Computed values

Q: What does r²SCAN+SOC give for Au1 C2 Si1 V4 in P$\bar{6}$m2 (remark: doubtful: it includes the strain energy of another functional's geometry)?
A: The formation energy is -0.54 eV/atom.

Q: What does LDA give for Au4 Ca5 In1 in P4/mmm (remark: doubtful: it includes the strain energy of another functional's geometry)?
A: The formation energy is -0.75 eV/atom.

Q: What does PBEsol give for Ni4Co8PdPt3 in P3m1?
A: The formation energy is 0.04 eV/atom.

Task: estimate the PBEsol result for Al1 Co1 Ru1 in Cmcm.
Answer: formation energy -0.16 eV/atom

Q: What does MACE-MPA-0 (machine-learned potential) give for ordered Sr$_{0.25}$Ca$_{0.75}$Mg in P4/mmm?
A: The formation energy is -0.07 eV/atom.

Q: What does PET-OMat-S (machine-learned potential) give for Mg2CuAl in P63/mmc?
A: The formation energy is -0.09 eV/atom.

Q: What does HSE06 give for Al5 Cu2 Ni1 Ru6 in P4mm?
A: The formation energy is -0.39 eV/atom.

Task: estimate the r²SCAN+D3(BJ)-ATM+SOC result for Ir1 Ti1 V2 in F$\bar{4}$3m (remark: doubtful: it includes the strain energy of another functional's geometry).
Answer: formation energy -0.55 eV/atom

Q: What does r²SCAN give for Cd2Hg2ZnSe2S3 in Cm?
A: The formation energy is -0.57 eV/atom.

Task: estimate the SevenNet-l3i5 (machine-learned potential) result for Co1 Ga2 Ni5 in I4/mmm.
Answer: formation energy -0.27 eV/atom

Task: estimate the PBEsol result for Cd3 Mg1 S1 Se1 Te2 in Cm.
Answer: formation energy -0.63 eV/atom

Q: What does SevenNet-l3i5 (machine-learned potential) give for Ag1 Au1 Cu2 F12 in C2?
A: The formation energy is -1.22 eV/atom.

Task: estimate the PET-OMat-S (machine-learned potential) result for Ir1 Ni3 Sc2 in R$\bar{3}$m.
Answer: formation energy -0.63 eV/atom

Task: estimate the TM result for S1 Se3 Ti5 in Cm (remark: doubtful: it includes the strain energy of another functional's geometry).
Answer: formation energy -1.20 eV/atom

Q: What does r²SCAN+SOC give for Ag2 Au3 Pt2 in C2/m (remark: doubtful: it includes the strain energy of another functional's geometry)?
A: The formation energy is -0.04 eV/atom.

Task: estimate the r²SCAN result for Ag2 Cu2 O6 Te1 in C2/m (remark: not the ground state).
Answer: formation energy -0.71 eV/atom